First-principles data

Cu2O(100) slab with 5.6 bridge-bonded OH per nm² (native Cu oxide model), tetrakis(dimethylamido)hafnium adsorbed on a full inhibitor layer of ethanol (bound by EtOH + OH* → C2H5O* + H2O; 5.6 per nm²), less one molecule per cell,, in-plane cell area 1.43 nm² | transition-state theory on r2SCAN+rVV10 (remark: not checked against measurements; with estimated vibrations) | log10 of the molecular desorption rate constant in s⁻¹ at 150 °C: 12.3
Si(100)-(2×1), with one H on each dimer atom, (dimethylamino)trimethylsilane adsorbed, 1.18 nm² cell | transition-state theory on ωB97M-V//r2SCAN+rVV10 (remark: not checked against measurements) | log10 of the molecular desorption rate constant in s⁻¹ at 150 °C: 11.9 | log10 of the molecular desorption rate constant in s⁻¹ at 250 °C: 12.8
bare (100) face of TiN, tetrakis(dimethylamido)molybdenum adsorbed on a full inhibitor layer of acetylacetone (enol) (bound by Hacac → C5H7O2* + ½ H2; 3.4 per nm²), less one molecule per cell,, in-plane cell area 1.78 nm² | transition-state theory on r2SCAN+rVV10 (remark: not checked against measurements; with estimated vibrations) | log10 of the molecular desorption rate constant in s⁻¹ at 150 °C: 11.7
amorphous Al2O3 with 7.2 OH per nm², H2 adsorbed on a full inhibitor layer of butylphosphonic acid (bound by BuPO3H2 + OH* → PC4H10O3* + H2O; 5.4 per nm²), 1.11 nm² cell | transition-state theory on HSE06-D3(BJ)//r2SCAN+rVV10 (remark: r2SCAN+rVV10 missed its lab check on layers' densities and losses; one patch of a glass that a learned potential made; the reference surface relaxed to a lower form; the slab has a lower form) | log10 of the molecular desorption rate constant in s⁻¹ at 150 °C: 12.6 | log10 of the molecular desorption rate constant in s⁻¹ at 250 °C: 12.6 | log10 of the molecular desorption rate constant in s⁻¹ at 350 °C: 12.6 | log10 of the molecular desorption rate constant in s⁻¹ at 450 °C: 12.6
pristine W(110), bis(ethylbenzene)molybdenum adsorbed on a full inhibitor layer of acetic acid (bound by AcOH → C2H3O2* + ½ H2; 7.4 per nm²), less one molecule per cell,, in-plane cell area 1.48 nm² | transition-state theory on r2SCAN+rVV10 (remark: not checked against measurements; with estimated vibrations) | log10 of the molecular desorption rate constant in s⁻¹ at 150 °C: 12.3
a-Ta2O5 (4.7 OH/nm²), HfCl4 adsorbed on a full inhibitor layer of (dimethylamino)trimethylsilane (bound by SiMe3(NMe2) + H* → SiC3H9* + C2H7N; 3.9 per nm²), in-plane cell area 1.27 nm² | transition-state theory on ωB97M-V//r2SCAN+rVV10 (remark: not checked against measurements; one patch of a glass that a learned potential made; the slab has a lower form; with estimated vibrations) | log10 of the molecular desorption rate constant in s⁻¹ at 150 °C: 12.1 | log10 of the molecular desorption rate constant in s⁻¹ at 250 °C: 13.0
a-SiO2 (4.1 OH/nm²), MoO2Cl2 adsorbed on a full inhibitor layer of tris(dimethylamino)(methyl)silane (bound by SiMe(NMe2)3 + H* → SiC5H15N2* + C2H7N; 1.4 per nm²), less one molecule per cell,, in-plane cell area 1.45 nm² | transition-state theory on rev-vdW-DF2//r2SCAN+rVV10 (remark: not checked against measurements; one patch of a glass that a learned potential made; the slab has a lower form; with estimated vibrations) | log10 of the molecular desorption rate constant in s⁻¹ at 250 °C: 11.9
Ge(100)-(2×1) with H-Ge-Ge-H surface dimers (one H per dimer atom), SiH3Cl adsorbed, in-plane cell area 1.28 nm² | transition-state theory on HSE06-D3(BJ)//r2SCAN+rVV10 (remark: not checked against measurements) | log10 of the molecular desorption rate constant in s⁻¹ at 150 °C: 11.6 | log10 of the molecular desorption rate constant in s⁻¹ at 250 °C: 12.3 | log10 of the molecular desorption rate constant in s⁻¹ at 350 °C: 12.8 | log10 of the molecular desorption rate constant in s⁻¹ at 450 °C: 13.1
pristine Cu(111), methoxo(methyl)bis(methylcyclopentadienyl)hafnium adsorbed on a full inhibitor layer of 3-hexyne (bound by hexyne → C6H9* + ½ H2; 2.7 per nm²), in-plane cell area 1.48 nm² | transition-state theory on rev-vdW-DF2//r2SCAN+rVV10 (remark: not checked against measurements; with estimated vibrations) | log10 of the molecular desorption rate constant in s⁻¹ at 150 °C: 12.7
β-Si3N4(0001) with 6.0 OH and 6.0 NH per nm², carrying the product of O-H* + MoCl5 → O-MoCl4* + HCl, H2 adsorbed, in-plane cell area 1.50 nm² | transition-state theory on optB88-vdW//r2SCAN+rVV10 (remark: not checked against measurements; the precursor's own reaction is doubtful; the slab has a lower form) | log10 of the molecular desorption rate constant in s⁻¹ at 150 °C: 12.2 | log10 of the molecular desorption rate constant in s⁻¹ at 250 °C: 12.1 | log10 of the molecular desorption rate constant in s⁻¹ at 350 °C: 12.0 | log10 of the molecular desorption rate constant in s⁻¹ at 450 °C: 11.9
bare Ru(0001), dichlorobis(cyclopentadienyl)hafnium adsorbed on a full inhibitor layer of butanethiol (bound by BuSH → C4H9S* + ½ H2; 5.7 per nm²), 1.57 nm² cell | transition-state theory on r2SCAN+rVV10 (remark: not checked against measurements; with estimated vibrations) | log10 of the molecular desorption rate constant in s⁻¹ at 150 °C: 12.2
pristine Mo(110), H2 adsorbed on a full inhibitor layer of diethyl sulfide (bound by Et2S → C2H5S* + C2H5*; 2.6 per nm²), in-plane cell area 1.54 nm² | transition-state theory on rev-vdW-DF2//r2SCAN+rVV10 (remark: r2SCAN+rVV10 missed its lab check on layers' densities and losses; the reference surface relaxed to a lower form) | log10 of the molecular desorption rate constant in s⁻¹ at 150 °C: 12.0 | log10 of the molecular desorption rate constant in s⁻¹ at 250 °C: 12.0 | log10 of the molecular desorption rate constant in s⁻¹ at 350 °C: 11.9 | log10 of the molecular desorption rate constant in s⁻¹ at 450 °C: 11.9
AlN(0001) fully covered by NH2 and NH3 in a 3:1 ratio, one per top Al site, tricarbonyl(2,3-dimethylbutadiene)ruthenium adsorbed, in-plane cell area 1.00 nm² | transition-state theory on rev-vdW-DF2//r2SCAN+rVV10 (remark: not checked against measurements; the polar slab has an unscreened field) | log10 of the molecular desorption rate constant in s⁻¹ at 150 °C: 12.5
a-HfO2 (6.7 OH/nm²), H2 adsorbed on a full inhibitor layer of trimethoxy(propyl)silane (bound by Si(nPr)(OMe)3 + H* → SiC5H13O2* + CH4O; 2.5 per nm²), in-plane cell area 1.19 nm² | transition-state theory on rev-vdW-DF2//r2SCAN+rVV10 (remark: r2SCAN+rVV10 missed its lab check on layers' densities and losses; one patch of a glass that a learned potential made; the reference surface relaxed to a lower form) | log10 of the molecular desorption rate constant in s⁻¹ at 150 °C: 12.1 | log10 of the molecular desorption rate constant in s⁻¹ at 250 °C: 12.0 | log10 of the molecular desorption rate constant in s⁻¹ at 350 °C: 11.9 | log10 of the molecular desorption rate constant in s⁻¹ at 450 °C: 11.8